At the r²SCAN0 level, CAuClSe (space group Cmcm) ((010) biaxial strain, ε = -0.5%) shows a calculated Eg^dir of 3.910 eV. According to N12-SX, InGeTe3 (space group P-31m) has a calculated Eg^dir of 1.268 eV.